First-principles data

Cu2AgZn2 (space group P4/mbm) was studied in r²SCAN, where its interband imaginary permittivity ε″ at 0.5 eV equals 51, its interband imaginary permittivity ε″ at 0.75 eV equals 46, its interband imaginary permittivity ε″ at 1 eV equals 29, its interband imaginary permittivity ε″ at 1.25 eV equals 21, its interband imaginary permittivity ε″ at 1.5 eV equals 20 and its interband imaginary permittivity ε″ at 2 eV equals 16.
Within r²SCAN, tetragonal HfNbZn6 (space group P4/mmm) is found to have an interband imaginary permittivity ε″ at 0.5 eV of 42, an interband imaginary permittivity ε″ at 0.75 eV of 25, an interband imaginary permittivity ε″ at 1 eV of 24, an interband imaginary permittivity ε″ at 1.25 eV of 25, an interband imaginary permittivity ε″ at 1.5 eV of 21 and an interband imaginary permittivity ε″ at 2 eV of 12.
tetragonal CaRh2P2 (space group I4/mmm) was studied in r²SCAN, where its interband imaginary permittivity ε″ at 3 eV equals 13 and its interband imaginary permittivity ε″ at 5 eV equals 6.4.
hexagonal Hf6NbBi2 (space group P-62m) was studied in r²SCAN, where its interband imaginary permittivity ε″ at 3 eV equals 16 and its interband imaginary permittivity ε″ at 5 eV equals 12.
Sc3Ag (space group Imma) was studied in r²SCAN, where its interband imaginary permittivity ε″ at 3 eV equals 11 and its interband imaginary permittivity ε″ at 5 eV equals 3.8.
Rh3S8 (space group R-3) was studied in r²SCAN, where its interband imaginary permittivity ε″ at 0.5 eV equals 8.5, its interband imaginary permittivity ε″ at 0.75 eV equals 5.6, its interband imaginary permittivity ε″ at 1 eV equals 4.1, its interband imaginary permittivity ε″ at 1.25 eV equals 4.5, its interband imaginary permittivity ε″ at 1.5 eV equals 6.7 and its interband imaginary permittivity ε″ at 2 eV equals 18.
Within r²SCAN, Sc2RuIrGa4 (space group Amm2) is found to have an interband imaginary permittivity ε″ at 0.5 eV of 69, an interband imaginary permittivity ε″ at 0.75 eV of 49, an interband imaginary permittivity ε″ at 1 eV of 32, an interband imaginary permittivity ε″ at 1.25 eV of 27, an interband imaginary permittivity ε″ at 1.5 eV of 19 and an interband imaginary permittivity ε″ at 2 eV of 13.
tetragonal IrZn3 (space group I4/mmm) was studied in r²SCAN, where its interband imaginary permittivity ε″ at 3 eV equals 11 and its interband imaginary permittivity ε″ at 5 eV equals 9.8.
Within r²SCAN, tetragonal NdFe4Al8 (space group I4/mmm) is found to have an interband imaginary permittivity ε″ at 3 eV of 16 and an interband imaginary permittivity ε″ at 5 eV of 13.
Within r²SCAN, Y4MgAl12 (space group Im-3m) is found to have an interband imaginary permittivity ε″ at 3 eV of 15 and an interband imaginary permittivity ε″ at 5 eV of 6.7.
rhombohedral Ca4MgNb3N8 (space group R-3m) was studied in r²SCAN, where its interband imaginary permittivity ε″ at 0.5 eV equals 4.3, its interband imaginary permittivity ε″ at 0.75 eV equals 0.98, its interband imaginary permittivity ε″ at 1 eV equals 0.76, its interband imaginary permittivity ε″ at 1.25 eV equals 1.2, its interband imaginary permittivity ε″ at 1.5 eV equals 0.74 and its interband imaginary permittivity ε″ at 2 eV equals 2.8.
Within r²SCAN, orthorhombic Y2AgGe3 (space group Fmmm) is found to have an interband imaginary permittivity ε″ at 0.5 eV of 50, an interband imaginary permittivity ε″ at 0.75 eV of 26, an interband imaginary permittivity ε″ at 1 eV of 21, an interband imaginary permittivity ε″ at 1.25 eV of 27, an interband imaginary permittivity ε″ at 1.5 eV of 28 and an interband imaginary permittivity ε″ at 2 eV of 23.
Within r²SCAN, cubic Sr2Pd6Ge (space group Fm-3m) is found to have an interband imaginary permittivity ε″ at 0.5 eV of 62, an interband imaginary permittivity ε″ at 0.75 eV of 44, an interband imaginary permittivity ε″ at 1 eV of 37, an interband imaginary permittivity ε″ at 1.25 eV of 28, an interband imaginary permittivity ε″ at 1.5 eV of 18 and an interband imaginary permittivity ε″ at 2 eV of 17.
Within r²SCAN, RhPt2Ga8 (space group C2/m) is found to have an interband imaginary permittivity ε″ at 0.5 eV of 101, an interband imaginary permittivity ε″ at 0.75 eV of 57, an interband imaginary permittivity ε″ at 1 eV of 39, an interband imaginary permittivity ε″ at 1.25 eV of 32, an interband imaginary permittivity ε″ at 1.5 eV of 26 and an interband imaginary permittivity ε″ at 2 eV of 22.
tetragonal Pd5BiSe (space group P4/mmm) was studied in r²SCAN, where its interband imaginary permittivity ε″ at 3 eV equals 13 and its interband imaginary permittivity ε″ at 5 eV equals 5.9.
Within r2SCAN+rVV10, tetragonal Ba2Ag3AuBi4 (space group P-4m2) is found to have an interband imaginary permittivity ε″ at 0.5 eV of 34, an interband imaginary permittivity ε″ at 0.75 eV of 27, an interband imaginary permittivity ε″ at 1 eV of 16, an interband imaginary permittivity ε″ at 1.25 eV of 14, an interband imaginary permittivity ε″ at 1.5 eV of 10 and an interband imaginary permittivity ε″ at 2 eV of 16.
La2RuAuC (space group P4/mmm) was studied in r²SCAN, where its interband imaginary permittivity ε″ at 3 eV equals 7.2 and its interband imaginary permittivity ε″ at 5 eV equals 7.8.
hexagonal La2YMg6 (space group P6/mmm) was studied in r²SCAN, where its interband imaginary permittivity ε″ at 0.5 eV equals 75, its interband imaginary permittivity ε″ at 0.75 eV equals 54, its interband imaginary permittivity ε″ at 1 eV equals 45, its interband imaginary permittivity ε″ at 1.25 eV equals 36, its interband imaginary permittivity ε″ at 1.5 eV equals 27 and its interband imaginary permittivity ε″ at 2 eV equals 17.
Within r²SCAN, TiCuSn2 (space group P4/nmm) is found to have an interband imaginary permittivity ε″ at 3 eV of 21 and an interband imaginary permittivity ε″ at 5 eV of 11.
Within r2SCAN+rVV10, monoclinic BaSbP (space group P2_1/m) is found to have an interband imaginary permittivity ε″ at 3 eV of 6.3 and an interband imaginary permittivity ε″ at 5 eV of 7.0.
rhombohedral Y3Ir2 (space group R-3) was studied in r²SCAN, where its interband imaginary permittivity ε″ at 0.5 eV equals 64, its interband imaginary permittivity ε″ at 0.75 eV equals 47, its interband imaginary permittivity ε″ at 1 eV equals 36, its interband imaginary permittivity ε″ at 1.25 eV equals 26, its interband imaginary permittivity ε″ at 1.5 eV equals 24 and its interband imaginary permittivity ε″ at 2 eV equals 24.
orthorhombic Pd2PtGe2 (space group Cmc2_1) was studied in r²SCAN, where its interband imaginary permittivity ε″ at 0.5 eV equals 63, its interband imaginary permittivity ε″ at 0.75 eV equals 51, its interband imaginary permittivity ε″ at 1 eV equals 42, its interband imaginary permittivity ε″ at 1.25 eV equals 35, its interband imaginary permittivity ε″ at 1.5 eV equals 26 and its interband imaginary permittivity ε″ at 2 eV equals 19.
monoclinic LiAg3Ru2O6 (space group C2/m) was studied in r²SCAN, where its interband imaginary permittivity ε″ at 0.5 eV equals 12, its interband imaginary permittivity ε″ at 0.75 eV equals 7.5, its interband imaginary permittivity ε″ at 1 eV equals 7.5, its interband imaginary permittivity ε″ at 1.25 eV equals 3.6, its interband imaginary permittivity ε″ at 1.5 eV equals 0.70 and its interband imaginary permittivity ε″ at 2 eV equals 5.2.
Within r²SCAN, monoclinic Ag2Zn2Al3 (space group C2/m) is found to have an interband imaginary permittivity ε″ at 0.5 eV of 97, an interband imaginary permittivity ε″ at 0.75 eV of 65, an interband imaginary permittivity ε″ at 1 eV of 62, an interband imaginary permittivity ε″ at 1.25 eV of 48, an interband imaginary permittivity ε″ at 1.5 eV of 43 and an interband imaginary permittivity ε″ at 2 eV of 34.